[DFT-LDA] rhombohedral calcium hexafluorotitanate (#148), V_Ca[0] center, 32 atoms/cell: net spin moment of the cell = 2 μB, largest spin moment on one atom = 0.160 μB
[r2SCAN-L] tetragonal chromium phosphide (#109): density of states within about 0.2 eV of the Fermi level = 0.939 states/eV per atom, mean Fermi velocity = 2.309 10⁵ m/s